First-principles data

| formula | symmetry | system | theory | result | experiment |
|---|---|---|---|---|---|
| La$_3$LuIn$_4$ | P4/mmm | - | DFT (PBEsol) | theoretical density 7.779 g cm⁻³; average nearest-neighbor distance 3.287 Å; unit cell dimension a 3.771 Å; lattice parameter c 15.78 Å; mean distance d$_{avg}$ of the 8 nearest atoms from the Lu site 3.150 Å | - |
| C3H5ClN2Se | P21/c | - | HSE06+D3 | theoretical density 1.923 g cm⁻³; average nearest-neighbor distance 1.246 Å; unit cell dimension a 4.232 Å; b-axis lattice constant 11.50 Å; lattice parameter c 13.03 Å; conventional-cell β 92.05 deg | - |
| SrAgTeBr | P4/nmm | - | hybrid DFT (HSE06) | theoretical density 5.809 g cm⁻³; average nearest-neighbor distance 3.011 Å; unit cell dimension a 4.814 Å; lattice parameter c 9.941 Å; mean distance d$_{avg}$ of the 8 nearest atoms from the Br site 3.247 Å | - |
| MgW$_2$O$_6$ | P$\bar{3}$1m | - | DFT (r2SCAN) | theoretical density 8.076 g cm⁻³; average nearest-neighbor distance 1.994 Å; unit cell dimension a 4.984 Å; lattice parameter c 4.664 Å; mean distance d$_{avg}$ of the 6 nearest atoms from the Mg site 2.092 Å | - |
| Ge$_3$SnS$_3$Te | Amm2 | - | DFT (r2SCAN) | theoretical density 4.836 g cm⁻³; average nearest-neighbor distance 2.597 Å; unit cell dimension a 3.857 Å; b-axis lattice constant 11.46 Å; lattice parameter c 8.708 Å; mean distance d$_{avg}$ of the 6 nearest atoms from the Ge site 2.897 Å | - |
| RuPtNi$_2$Ge$_2$ | P4mm | - | DFT (r2SCAN) | theoretical density 11.64 g cm⁻³; average nearest-neighbor distance 2.394 Å; unit cell dimension a 3.592 Å; lattice parameter c 6.178 Å; mean distance d$_{avg}$ of the 13 nearest atoms from the Ru site 2.822 Å | - |
| Ta$_2$RuCo$_3$ | R$\bar{3}$m | - | DFT (r2SCAN) | theoretical density 13.49 g cm⁻³; average nearest-neighbor distance 2.527 Å; unit cell dimension a 4.764 Å; lattice parameter c 12.02 Å; mean distance d$_{avg}$ of the 16 nearest atoms from the Ta site 2.853 Å | - |
| HgBiAsSe | R3m | - | DFT (r2SCAN) | theoretical density 7.096 g cm⁻³; average nearest-neighbor distance 2.702 Å; unit cell dimension a 4.253 Å; lattice parameter c 25.25 Å; mean distance d$_{avg}$ of the 4 nearest atoms from the Bi site 2.955 Å | - |
| HgO (mercury oxide) | P6$_3$mc | - | DFT (PBEsol) | theoretical density 10.48 g cm⁻³; average nearest-neighbor distance 2.229 Å; unit cell dimension a 3.827 Å; lattice parameter c 5.409 Å; smallest separation between any mercury atom and another atom 2.229 Å | HgO (orthorhombic, Pnma): density = 11.23 g/cm³ |
| Ba1 O6 P2 Sr1 | Cm | - | DFT (r2SCAN) | theoretical density 4.082 g cm⁻³; average nearest-neighbor distance 1.760 Å; unit cell dimension a 10.13 Å; b-axis lattice constant 5.275 Å; lattice parameter c 6.759 Å; conventional-cell β 120.4 deg | - |
| Cd$_4$BeS$_5$ | I$\bar{4}$m2 | - | DFT (PBEsol) | theoretical density 4.597 g cm⁻³; average nearest-neighbor distance 2.416 Å; unit cell dimension a 3.927 Å; lattice parameter c 28.99 Å; mean distance d$_{avg}$ of the 4 nearest atoms from the Be site 2.208 Å | - |
| MnRuRhGe | F$\bar{4}$3m | biaxial ε$_∥$ = -3%, (001) plane | DFT (PBEsol) | theoretical density 10.63 g cm⁻³; average nearest-neighbor distance 2.565 Å; shortest Ru nearest-neighbour distance 2.565 Å; longest Ru bond length in the first coordination shell 2.565 Å; strain perpendicular to the (001) plane 3.906 % | - |
| TaCo$_4$Ge$_5$ | P4/mmm | - | DFT (r2SCAN) | theoretical density 9.935 g cm⁻³; average nearest-neighbor distance 2.530 Å; unit cell dimension a 2.907 Å; lattice parameter c 15.42 Å; d$_{avg}$ (Ge site to first-shell neighbours) 2.513 Å | - |
| CdPd$_5$Zn$_2$ | I4/mmm | - | DFT (r2SCAN) | theoretical density 10.65 g cm⁻³; average nearest-neighbor distance 2.698 Å; unit cell dimension a 6.270 Å; lattice parameter c 6.150 Å; mean distance d$_{avg}$ of the 14 nearest atoms from the Pd site 2.877 Å | - |
| ScHfGa | P4/nmm | - | DFT (r2SCAN) | theoretical density 7.748 g cm⁻³; average nearest-neighbor distance 2.877 Å; unit cell dimension a 4.097 Å; lattice parameter c 7.486 Å; mean distance d$_{avg}$ of the 9 nearest atoms from the Ga site 2.911 Å | - |
| W$_2$Rh$_2$CoAl$_5$ | P$\bar{1}$ | ordered, space group P$\bar{1}$ | DFT (r2SCAN) | theoretical density 9.217 g cm⁻³; average nearest-neighbor distance 2.503 Å; unit cell dimension a 6.740 Å; b-axis lattice constant 6.742 Å; lattice parameter c 6.840 Å | - |